Compound & System & Functional & Remark & Result \\
\hline
complexation equilibrium [Ni(H2O)6]²⁺ + HPO4²⁻ ⇌ [Ni(HPO4)(H2O)5] + H2O in water & ligand, in any protonation state: phosphate & r2SCAN-D4/SMD//B3LYP-D4 with 12 explicit outer waters & the same calculation in ωB97M-V/SMD missed its lab check; the method's mean absolute error on like measurements is 1.9 log units & log10 of the binding constant at 25 °C 5.4 \\
[Mn(H2O)6]²⁺ + NO3⁻ = [Mn(NO3)(H2O)5]⁺ + H2O (aqueous) & ligand, in any protonation state: nitrate & ωB97M-V/SMD//B3LYP-D4 with no outer waters & this method missed its lab check; the method's mean absolute error on like measurements is 8.1 log units & log10 of the binding constant at 25 °C 1.5; standard Gibbs energy of reaction at 25 °C -8.5 kJ/mol \\
ligand exchange [Ca(H2O)8]²⁺ + C4H4O6²⁻ ⇄ [Ca(C4H4O6)(H2O)5]⁰ + 3 H2O in aqueous medium & ligand, in any protonation state: L-tartrate & PBE0-D3(BJ)/SMD//B3LYP-D4 with 12 explicit outer waters & the same calculation in ωB97M-V/SMD missed its lab check; the method's mean absolute error on like measurements is 2.2 log units & log10 of the binding constant at 25 °C 8.9 \\
[Fe(H2O)6]3+ + C3H6NO3- = [Fe(C3H6NO3)(H2O)4]2+ + 2 H2O (aqueous) & ligand, in any protonation state: L-serinate & r2SCAN-D4/SMD//B3LYP-D4 with 12 explicit outer waters & the same calculation in ωB97M-V/SMD missed its lab check; the method's mean absolute error on like measurements is 1.9 log units & log10 of the binding constant at 25 °C 13.8 \\
the aqueous equilibrium [Sn(H2O)5]²⁺ + C3H4N2 ⇌ [Sn(C3H4N2)(H2O)3]²⁺ + 2 H2O & ligand, in any protonation state: imidazole & ωB97M-V/SMD//B3LYP-D4 with 12 explicit outer waters plus a DLPNO-CCSD(T) correction found without them & the same calculation in ωB97M-V/SMD missed its lab check; the method's mean absolute error on like measurements is 2.3 log units & log10 of the binding constant at 25 °C 1.2 \\
ligand exchange [Fe(H2O)6]²⁺ + C2O4²⁻ ⇄ [Fe(C2O4)(H2O)4]⁰ + 2 H2O in aqueous medium & ligand, in any protonation state: oxalate & r2SCAN-D4/SMD//B3LYP-D4 with 12 explicit outer waters & the same calculation in ωB97M-V/SMD missed its lab check; the method's mean absolute error on like measurements is 1.9 log units & log10 of the binding constant at 25 °C 6.7 \\
anation of [SnF(H2O)3]⁺ by F⁻ to form [SnF2(H2O)] + 2 H2O in aqueous medium & - & ωB97M-V/SMD//B3LYP-D4 with 12 explicit outer waters plus a DLPNO-CCSD(T) correction found without them & the same calculation in ωB97M-V/SMD missed its lab check; the method's mean absolute error on like measurements is 2.3 log units & log10 of the binding constant at 25 °C 5.0 \\
[Fe(H2O)6]³⁺ + C3H10N2 ⇌ [Fe(C3H11N2)(OH)(H2O)4]³⁺ + H2O in water & ligand, in any protonation state: 1,3-diaminopropane & PBE0-D3(BJ)/SMD//B3LYP-D4 with 12 explicit outer waters & the same calculation in ωB97M-V/SMD missed its lab check; the method's mean absolute error on like measurements is 2.2 log units & log10 of the binding constant at 25 °C 9.3 \\
ligand exchange [Fe(H2O)6]²⁺ + C3H2O4²⁻ ⇄ [Fe(C3H2O4)(H2O)4]⁰ + 2 H2O in aqueous medium & ligand, in any protonation state: malonate & ωB97M-V/SMD//B3LYP-D4 with no outer waters & this method missed its lab check; the method's mean absolute error on like measurements is 8.1 log units & log10 of the binding constant at 25 °C 12.8; standard Gibbs energy of reaction at 25 °C -72.8 kJ/mol \\
complex formation equilibrium [Fe(H2O)6]³⁺ + C4H5NO4²⁻ ⇄ [Fe(C4H5NO4)(H2O)3]⁺ + 3 H2O in aqueous medium & ligand, in any protonation state: L-aspartate & PBE0-D3(BJ)/SMD//B3LYP-D4 with no outer waters & the same calculation in ωB97M-V/SMD missed its lab check; the method's mean absolute error on like measurements is 8.8 log units & log10 of the binding constant at 25 °C 36.8 \\
C2H3N3 binding to [Pt(H2O)4]²⁺ in water (giving [Pt(C2H3N3)(H2O)3]²⁺ + H2O) & ligand, in any protonation state: 1,2,4-triazole & DLPNO-CCSD(T)/CBS//B3LYP-D4 plus ωB97M-V/SMD solvation with no outer waters & the same calculation in ωB97M-V/SMD missed its lab check; the method's mean absolute error on like measurements is 9.5 log units & log10 of the binding constant at 25 °C 13.2 \\
formation of [Fe(C2H8N2)2(H2O)2]³⁺ from [Fe(C2H9N2)(OH)(H2O)4]³⁺ and C2H8N2 in aqueous solution with release of 3 H2O & ligand, in any protonation state: ethylenediamine & ωB97M-V/SMD//B3LYP-D4 with no outer waters & this method missed its lab check; the method's mean absolute error on like measurements is 8.1 log units & log10 of the binding constant at 25 °C 10.9; standard Gibbs energy of reaction at 25 °C -62.1 kJ/mol \\
the aqueous equilibrium [Co(H2O)6]²⁺ + C3H6NO2⁻ ⇌ [Co(C3H6NO2)(H2O)4]⁺ + 2 H2O & ligand, in any protonation state: β-alaninate & PBE0-D3(BJ)/SMD//B3LYP-D4 with no outer waters & the same calculation in ωB97M-V/SMD missed its lab check; the method's mean absolute error on like measurements is 8.8 log units & log10 of the binding constant at 25 °C 13.4 \\
binding of C3H2O4²⁻ to [Co(C3H2O4)(H2O)4] in water to give [Co(C3H2O4)2(H2O)2]²⁻ and 2 H2O & ligand, in any protonation state: malonate & ωB97M-V/C-PCM//B3LYP-D4 with no outer waters & the same calculation in ωB97M-V/SMD missed its lab check & log10 of the binding constant at 25 °C 14.7 \\
the aqueous equilibrium [Zn(C2H7NO)(H2O)4]²⁺ + C2H7NO ⇌ [Zn(C2H7NO)2(H2O)2]²⁺ + 2 H2O & ligand, in any protonation state: ethanolamine & DLPNO-CCSD(T)/CBS//B3LYP-D4 plus ωB97M-V/SMD solvation with no outer waters & the same calculation in ωB97M-V/SMD missed its lab check; the method's mean absolute error on like measurements is 9.5 log units & log10 of the binding constant at 25 °C 6.3 \\
C7H6N2 binding to [Zn(H2O)6]²⁺ in water (giving [Zn(C7H6N2)(H2O)5]²⁺ + H2O) & ligand, in any protonation state: benzimidazole & LC-ωPBE-D3(BJ)/SMD//B3LYP-D4 with no outer waters & the same calculation in ωB97M-V/SMD missed its lab check; the method's mean absolute error on like measurements is 8.8 log units & log10 of the binding constant at 25 °C 3.5 \\
aqueous equilibrium [Co(H2O)6]²⁺ + P2O7⁴⁻ ⇌ [Co(P2O7)(H2O)4]²⁻ + 2 H2O & ligand, in any protonation state: pyrophosphate & ωB97M-V/SMD//B3LYP-D4 with 12 explicit outer waters & this method missed its lab check; the method's mean absolute error on like measurements is 1.8 log units & log10 of the binding constant at 25 °C 14.0; standard Gibbs energy of reaction at 25 °C -80.1 kJ/mol \\
reaction [Fe(H2O)6]³⁺ + C4H4NO2⁻ ⇌ [Fe(C4H5NO2)(OH)(H2O)4]²⁺ + H2O in aqueous solution & ligand, in any protonation state: succinimidate & ωB97M-V/SMD//B3LYP-D4 with no outer waters & this method missed its lab check; the method's mean absolute error on like measurements is 8.1 log units & log10 of the binding constant at 25 °C 19.1; standard Gibbs energy of reaction at 25 °C -109.1 kJ/mol \\
aqueous-phase complexation of [AlF4(H2O)2]⁻ with F⁻ yielding [AlF5(H2O)]²⁻ and H2O & - & ωB97M-V/C-PCM//B3LYP-D4 with no outer waters & the same calculation in ωB97M-V/SMD missed its lab check & log10 of the binding constant at 25 °C 9.7 \\
the aqueous equilibrium [Ru(H2O)6]²⁺ + NH3 ⇌ [Ru(NH3)(H2O)5]²⁺ + H2O & - & PBE0-D3(BJ)/SMD//B3LYP-D4 with 12 explicit outer waters & the same calculation in ωB97M-V/SMD missed its lab check; the method's mean absolute error on like measurements is 2.2 log units; a structure keeps a stray imaginary mode & log10 of the binding constant at 25 °C 10.3 \\
displacement of 3 H2O from [Pb(H2O)6]²⁺ by Cl⁻ to yield [PbCl(H2O)3]⁺ in water & - & PBE0-D3(BJ)/SMD//B3LYP-D4 with no outer waters & the same calculation in ωB97M-V/SMD missed its lab check; the method's mean absolute error on like measurements is 8.8 log units & log10 of the binding constant at 25 °C 11.6 \\
the aqueous equilibrium [Ru(H2O)6]²⁺ + NH2OH ⇌ [Ru(NH2OH)(H2O)5]²⁺ + H2O & ligand, in any protonation state: hydroxylamine & LC-ωPBE-D3(BJ)/SMD//B3LYP-D4 with no outer waters & the same calculation in ωB97M-V/SMD missed its lab check; the method's mean absolute error on like measurements is 8.8 log units & log10 of the binding constant at 25 °C 10.0 \\
reaction [Ru(H2O)6]³⁺ + C4H4NO2⁻ ⇌ [Ru(C4H4NO2)(H2O)5]²⁺ + H2O in aqueous solution & ligand, in any protonation state: succinimidate & PBE0-D3(BJ)/SMD//B3LYP-D4 with 12 explicit outer waters & the same calculation in ωB97M-V/SMD missed its lab check; the method's mean absolute error on like measurements is 2.2 log units; a structure keeps a stray imaginary mode & log10 of the binding constant at 25 °C 15.7 \\
the aqueous equilibrium [Fe(H2O)6]³⁺ + C6H4NO2⁻ ⇌ [Fe(C6H4NO2)(H2O)4]²⁺ + 2 H2O & ligand, in any protonation state: picolinate & PBE0-D3(BJ)/SMD//B3LYP-D4 with 12 explicit outer waters & the same calculation in ωB97M-V/SMD missed its lab check; the method's mean absolute error on like measurements is 2.2 log units & log10 of the binding constant at 25 °C 11.2 \\